An H atom (neighbours Zn at 1.60 Å (which has 3 O), Zn at 1.73 Å (4 O); nearest O at 2.53 and 2.55 Å) at interstitial H (charge -1; as H on metal; nearest metals Zn at 1.6 Å, Zn at 1.7 Å, Ga at 2.7 Å, Zn at 3.1 Å and In at 3.1 Å) in low-density amorphous structure of InGaZnO$_{4}$ at 5.24 grams per cubic centimetre was studied in r²SCAN (remark: such values missed their lab check, which had only other elements; a learned potential made the glass; usually not the lowest form at this charge), where its ²H C_Q equals 0.087 MHz and its asymmetry parameter η of the electric field gradient tensor equals 0.03.